Task: estimate the optB86b-vdW on r2SCAN geometries result for Au at the Si position (AuSi) in titanium monosilicide (No. 62) (remark: not checked against measurements).
Answer: heat of solution of gold (references: bulk Au and bulk Si) 1.50 eV

Task: estimate the RPBE on r2SCAN geometries result for an Zr atom dissolved interstitially in amorphous Ti38B25N37 (relaxed from the largest voids, site-averaged) (remark: not checked against measurements; a learned potential made the glass).
Answer: solution energy referenced to bulk Zr -1.09 eV

Q: What does r2SCAN+rVV10 on r2SCAN geometries give for an Ir atom dissolved interstitially in amorphous GeS2 (charge state +1, EF at midgap, averaged over the lowest-energy site of each cell) (remark: not checked against measurements; a learned potential made the glass; the guest binds to a flaw of the glass in some cells; the glass settled further in some cells)?
A: The solution energy referenced to bulk Ir is 0.53 eV and the solution energy relative to a free Ir atom is -7.05 eV.

Q: What does PBEsol on rescaled r2SCAN geometries give for the B interstitial (B_i) in molybdenum hemicarbide (No. 60) (minimum-energy position, 6 Mo and 2 C around B, α-B (rhombohedral) as the reservoir) (remark: not checked against measurements)?
A: The solution energy without ZPE correction is 0.67 eV.

Task: estimate the r2SCAN result for the Ti interstitial (Ti_i) in ditantalum carbide (No. 164) (remark: not checked against measurements; a lower, disordered structure isn't counted).
Answer: solution energy of Ti relative to bulk Ti 7.03 eV

Task: estimate the r2SCAN result for La at the Pd position (LaPd) in dipalladium silicide (No. 189) (energetically preferred site among the inequivalent ones) (remark: not checked against measurements).
Answer: heat of solution of lanthanum (references: bulk La and bulk Pd) 0.20 eV

Task: estimate the PBEsol on r2SCAN geometries result for Mg on Al's site in ScAl (Pm-3m) (remark: not checked against measurements).
Answer: heat of solution of magnesium (references: bulk Mg and bulk Al) 0.59 eV

Q: What does RPBE on rescaled r2SCAN geometries give for O trapped at a vacancy of N in TiTaN2 (I41/amd) (O next to 3 Ta and 3 Ti and 2 N, including the vacancy's formation, O taken from H2O with release of H2, removed N referred to the pure element) (remark: not checked against measurements; the real crystal is probably full of vacancies, unlike this ideal one)?
A: The solution energy without ZPE correction is 1.02 eV and the dissolution energy with r2SCAN zero-point correction is 0.79 eV.

Task: estimate the PBEsol on rescaled r2SCAN geometries result for chlorine trapped by the silicon vacancy in trinickel silicide (No. 221) (chlorine absorbed from gaseous Cl2 at a site bordered by 12 Ni, counting the cost of creating the vacancy by moving one Si to its elemental phase) (remark: not checked against measurements).
Answer: solution energy without ZPE correction 4.56 eV and dissolution energy with r2SCAN zero-point correction 4.56 eV

Q: What does r2SCAN+rVV10 on rescaled r2SCAN geometries give for the P interstitial (P_i) in Al3Ru2 (No. 139) (lowest-energy site, P coordinated by 2 Al and 4 Ru, relative to gas-phase P2) (remark: not checked against measurements)?
A: The solution energy without ZPE correction is 1.51 eV and the dissolution energy with r2SCAN zero-point correction is 1.57 eV.

Task: estimate the PBEsol on r2SCAN geometries result for Mo at the Nb position (MoNb) in Nb4N3 (No. 139) (lowest of the nonequivalent sites, elemental-reference or zero-vacancy-energy bounds for the rich limits, equilibrium with other compounds disregarded) (remark: not checked against measurements).
Answer: heat of solution of bulk molybdenum at the Nb-rich limit 0.99 eV and heat of solution of bulk molybdenum at the N-rich limit -1.04 eV

Task: estimate the RPBE on r2SCAN geometries result for the Ta interstitial (Ta_i) in vanadium(III) nitride (No. 187) (remark: not checked against measurements; it pushes an atom of V off its site).
Answer: solution energy of Ta relative to bulk Ta 9.15 eV